DFT results

When a regular near-interface Si–Si bond in SiO<sub>2</sub>/Si(001) model 3 (1.6 Å into the Si from interface 1, total charge 0, reaction: Si-Si + HF → Si-F + H-Si) is calculated with HISS (remark: one path at one site in one model; an end point may not be fully relaxed; not checked against measurements), the activation barrier in the forward direction is 2.02 eV, the backward barrier is 2.24 eV and the ΔE = E<sub>final</sub> − E<sub>initial</sub> is -0.22 eV.

We ran RPBE on a near-interface C dangling bond (top-layer C_Si, three C–C back bonds) in model 4 of polar-face 4H-SiC/SiO<sub>2</sub> (0.9 Å into the 4H-SiC from interface 1, the Si face, (0001), of 4H-SiC against SiO2, total charge 0, reaction: C• + HCl → C-Cl + H) (remark: one path at one site in one model; not checked against measurements) and found that its activation barrier in the forward direction is 1.40 eV, its backward barrier is 0.05 eV and its ΔE = E<sub>final</sub> − E<sub>initial</sub> is 1.35 eV.

We ran RPBE on a normal Zn-O bond near the amorphous SiO<sub>2</sub>/amorphous InGaZnO<sub>4</sub> interface (model 2) (0.1 Å into the amorphous SiO2 from interface 1, total charge 0, reaction: Zn-O + H2 → Zn-H + H-O) (remark: one path at one site in one model; may include a change elsewhere in the stack; not checked against measurements) and found that its activation barrier in the forward direction is 1.38 eV, its backward barrier is 1.38 eV and its ΔE = E<sub>final</sub> − E<sub>initial</sub> is 0.00 eV.